DFT results

ZrPdSn [F-43m], +1.5% biaxial strain in the (111) plane, other dimensions held; DFT (PBEsol); ΔE vs. the undeformed cell 8.598 meV/atom; avg. in-plane stress (+ = tension) 4.328 GPa
AuCo2BiO4 [C2/m]; PET-OMat-S (machine-learned potential); GH 58.73 GPa; Young's modulus (Voigt–Reuss–Hill average) 155.9 GPa
Tc2Sr3O8 [R-3m, #166]; DFT (r2SCAN); volume per atom 15 Å3/atom
cadmium selenite (CdSeO3) [Pnma, #62], sheared by +2.25% between the [010] and [100] axes; DFT (PBEsol); computed band gap 3.2 eV
ZnSn2Pb3S6 [P4mm, #99], pressure: 1.5 GPa; rSCAN; computed min. direct gap 0.319 eV
TiZr3O8 [Pm-3m, #221]; DFT (r2SCAN); volume per atom 11 Å3/atom
NiIrGe2 [Pmn2_1, #31], -1% equibiaxial strain in (001); PET-OMat-S (machine-learned potential); volume per atom 15 Å3/atom
GeSi3 [P3m1, #156]; DFT (PBEsol); computed min. direct gap 0.635 eV